Simulation summary

Within DFT-r2SCAN, KNdC<sub>2</sub>O<sub>6</sub> in Pmn2<sub>1</sub>, #31 is found to have a density ρ of 3.73 g/cm3.